Calculated properties

Crystal  Case  Theory  Remark  Result
β-Si3N4(0001) with 6.0 OH and 6.0 NH per nm²  dicarbonyl(methylcyclopentadienyl)(nitrosyl)molybdenum adsorbed, 1.50 nm² cell, gas at 10 Pa  transition-state theory on rev-vdW-DF2//r2SCAN+rVV10  not checked against measurements; the slab has a lower form  lg θ<sub>eq</sub> for molecular adsorption at 250 °C, with no reactions considered -8.5
bare TiN(100) slab  MoO2Cl2 adsorbed on a full inhibitor layer of bis(dimethylamino)dimethylsilane (bound by SiMe2(NMe2)2 → SiC4H12N* + C2H6N*; 1.1 per nm²), less one molecule per cell,, A = 1.78 nm², P = 10 Pa  transition-state theory on r2SCAN+rVV10  not checked against measurements; its electronic state is in doubt; with estimated vibrations  lg θ<sub>eq</sub> for molecular adsorption at 400 °C, with no reactions considered 0.0
bare Ru(0001)  (cyclopentadienyl)tris(dimethylamido)hafnium adsorbed on a full inhibitor layer of acetylacetone (enol) (bound by Hacac → C5H7O2* + ½ H2; 2.5 per nm²), less one molecule per cell,, 1.57 nm² cell, gas at 10 Pa  transition-state theory on optB88-vdW//r2SCAN+rVV10  not checked against measurements; with estimated vibrations  lg θ<sub>eq</sub> for molecular adsorption at 250 °C, with no reactions considered -4.1
amorphous SiO<sub>2</sub> surface bearing 4.1 OH groups per nm²  tetrakis(ethylmethylamido)hafnium adsorbed on a full inhibitor layer of trimethoxy(propyl)silane (bound by Si(nPr)(OMe)3 + H* → SiC5H13O2* + CH4O; 2.8 per nm²), less one molecule per cell,, A = 1.45 nm², P = 10 Pa  transition-state theory on rev-vdW-DF2//r2SCAN+rVV10  not checked against measurements; crowded by its periodic images; one patch of a glass that a learned potential made; the slab has a lower form; with estimated vibrations  lg θ<sub>eq</sub> for molecular adsorption at 250 °C, with no reactions considered -7.7
bare W(110)  benzotriazole adsorbed, 1.13 nm² cell, gas at 10 Pa  transition-state theory on r2SCAN+rVV10  -  lg θ<sub>eq</sub> for molecular adsorption at 250 °C, with no reactions considered 0.0
amorphous Al<sub>2</sub>O<sub>3</sub> surface bearing 7.2 OH groups per nm²  MoO2Cl2 adsorbed on a full inhibitor layer of pyridine (bound by pyridine → pyridine*; 0.9 per nm²), A = 1.11 nm², P = 10 Pa  transition-state theory on r2SCAN+rVV10  not checked against measurements; one patch of a glass that a learned potential made; the slab has a lower form; with estimated vibrations  lg θ<sub>eq</sub> for molecular adsorption at 400 °C, with no reactions considered -1.0
bare Mo(110) surface  HfCl4 adsorbed on a full inhibitor layer of trimethoxy(propyl)silane (bound by Si(nPr)(OMe)3 → SiC5H13O2* + CH2O* + ½ H2; 2.0 per nm²), less one molecule per cell,, A = 1.54 nm², P = 10 Pa  transition-state theory on rev-vdW-DF2//r2SCAN+rVV10  not checked against measurements; it binds more strongly between the inhibitors; with estimated vibrations  lg θ<sub>eq</sub> for molecular adsorption at 250 °C, with no reactions considered 0.0
bare Cu(111) surface  HCOOH adsorbed, A = 0.88 nm², P = 10 Pa  transition-state theory on r2SCAN+rVV10  -  lg θ<sub>eq</sub> for molecular adsorption at 250 °C, with no reactions considered -6.4